Relaxed structures from a DFT study of the reaction NiCp(NO)* → Ni(cyclo[CCHCHCHCH])(NO)* + H* on Ni/Si-terminated NiSi(111) precovered with 5.2 Cl per nm²

They can include metastable forms and reference structures, such as a clean host or a free molecule. Learned potentials proposed many of the starting structures, and made any amorphous part.

A slab (Cl6Ni42Si48), relaxed in rev-vdW-DF2 with the first 51 atoms held:
96
Lattice="12.2077 0 0 -3.6401 9.4845 0 0 0 25" pbc="T T F"
Si 10.925 0.632 6
Si 5.643 3.794 6
Si 0.36 6.955 6
Ni 10.224 2.833 6.214
Ni 4.942 5.995 6.214
Ni -0.341 9.156 6.214
Si 5.426 0.475 6.349
Si 0.144 3.637 6.349
Si 7.069 6.798 6.349
Si 1.746 1.488 6.425
Si 8.671 4.65 6.425
Si 3.389 7.811 6.425
Ni 3.874 2.291 6.56
Ni -1.409 5.453 6.56
Ni 5.516 8.614 6.56
Si 8.455 1.331 6.774
Si 3.172 4.492 6.774
Si -2.11 7.654 6.774
Ni 6.365 2.25 7.511
Ni 1.083 5.412 7.511
Ni 8.008 8.573 7.511
Ni -0.119 1.743 7.78
Ni 6.806 4.905 7.78
Ni 1.523 8.066 7.78
Si 9.998 2.662 8.517
Si 4.716 5.824 8.517
Si -0.567 8.985 8.517
Ni 2.372 1.702 8.731
Ni 9.297 4.863 8.731
Ni 4.015 8.025 8.731
Si 6.102 0.357 8.942
Si 4.499 2.505 8.866
Si 0.82 3.518 8.942
Si -0.783 5.667 8.866
Si 7.745 6.68 8.942
Si 6.142 8.828 8.866
Ni 8.229 1.16 9.077
Ni 2.947 4.321 9.077
Ni -2.336 7.483 9.077
Si 0.603 0.2 9.291
Si 7.528 3.361 9.291
Si 2.246 6.522 9.291
Ni 10.721 1.119 10.028
Ni 5.438 4.28 10.028
Ni 0.156 7.441 10.028
Ni 4.236 0.612 10.296
Ni -1.046 3.773 10.296
Ni 5.879 6.934 10.296
Si 2.147 1.531 11.033
Si 9.072 4.692 11.033
Si 3.789 7.854 11.033
Ni 1.43 3.739 11.209
Ni 8.383 6.912 11.204
Ni 6.713 0.589 11.254
Si 8.854 1.401 11.397
Si 5.164 2.395 11.419
Si 3.57 4.518 11.405
Si -0.13 5.554 11.439
Si -1.701 7.709 11.424
Si 6.802 8.711 11.42
Ni 0.39 0.028 11.566
Ni 7.31 3.22 11.595
Ni 2.027 6.341 11.565
Si -0.333 2.234 11.779
Si 6.617 5.42 11.822
Si 1.326 8.548 11.763
Ni 4.491 6.307 12.559
Ni 3.263 2.602 12.826
Ni 9.681 3.132 12.754
Ni 4.943 8.969 12.828
Ni -0.861 9.421 12.791
Ni -1.995 5.806 12.858
Si 6.566 0.313 13.63
Ni 5.685 2.526 13.608
Si 1.254 3.496 13.555
Ni 0.486 5.693 13.621
Si 8.237 6.714 13.551
Ni 7.389 8.864 13.611
Ni -0.558 1.925 13.938
Ni 1.206 8.183 13.932
Si 0.887 0.139 13.992
Si 7.781 3.062 13.979
Si 4.169 4.376 13.991
Ni 6.362 5.094 14.037
Si 2.595 6.36 13.953
Si 9.482 1.101 14.214
Si 5.838 7.317 14.202
Si -0.983 7.433 14.151
Si 4.198 0.962 14.277
Si -1.101 4.186 14.284
Cl 7.607 4.275 15.832
Cl 0.637 1.155 15.924
Cl -1.499 7.563 16.191
Cl 9.116 0.944 16.297
Cl 4.037 1.129 16.344
Cl -1.27 4.19 16.355
